## Zn2Al3 [P-3m1], (10-10) surface, 9.7 Å film
r²SCAN results
remark: doubtful
electronic DOS in a window of about ±0.2 eV centered on the Fermi energy: 0.343 states/eV per atom

## V3Al [P4/mmm], (110) surface, 10.8 Å film
GGA-PBEsol results
electronic DOS in a window of about ±0.2 eV centered on the Fermi energy: 0.936 states/eV per atom